We ran HSE06 on the O_i–Ta_Hf complex in ordered Hf0.5Zr0.5O2 (space group Pc, No. 7) (an ordered alloy, in its lowest form at each charge) (remark: not checked against measurements) and found that its relaxation volume at charge -2, Fermi level at the top of the valence band is 5.7 Å³ and its Ω_rel for q = -2 with EF at the conduction-band minimum is 2.2 Å³.